First-principles data

MoO3 (amorphous, OH: 4.1 nm⁻², Mo native oxide model) vs SiO2 (amorphous, OH: 4.1 nm⁻²), initial uptake of (cyclopentadienyl)trimethoxohafnium with no inhibitor, P_prec = 10 Pa | transition-state theory on HSE06-D3(BJ)//r2SCAN+rVV10 (no better than guessing on published processes) (remark: r2SCAN+rVV10 missed its lab check on sticking probabilities; first steps on ideal surfaces, not a film's selectivity; one patch of a glass that a learned potential made; the slab has a lower form; this approach missed its lab check on selectivity; uptake on oxidised Mo is rough) | log10 of the uptake rate on oxidised Mo over that on SiO2 (150 °C): -0.1 | log10 of the uptake rate on oxidised Mo over that on SiO2 (250 °C): -1.1 | log10 of the uptake rate on oxidised Mo over that on SiO2 (350 °C): -1.9